Simulation summary

Formula & Space group & System & Method & Volume [Å³ per atom] \\
\hline
trigonal CdSiAsCl & P3m1 & at 6 GPa & rev-vdW-DF2 & 23 \\